Simulation summary

Formula  Theory  Remark  Energy of the defect at the boundary minus that of the same defect in bulk TiN [eV]
diffusion of the O interstitial or interstitialcy along the Σ17 (410)[001] symmetric tilt grain boundary in rock-salt TiN  RPBE  not checked against measurements  -5.63